Calculated properties

Compound; Symmetry; System; Method; Result
La2S2Te; I4/mmm; under an applied pressure of 4 GPa; PBE+D3; volume 27.3 Å³ per atom
BrN2ScV2; P-6m2; ε_[1-100] = +1.5%, uniaxial; PET-OMat-S (machine-learned potential); volume 13.4 Å³ per atom
hexagonal H3O3Sm; -; -; PBE; volume 9.5 Å³ per atom
Pt5S7Se3; P3m1; ε_[1-100] = +1.6%, uniaxial; rev-vdW-DF2; "lattice constant a 3.677 Å; lattice constant c 24.52 Å; density 8.396 g/cm³; mean distance to the nearest neighbour 2.443 Å; shortest distance from S to its first shell of neighbours 2.417 Å; longest distance from S to its first shell of neighbours 2.441 Å"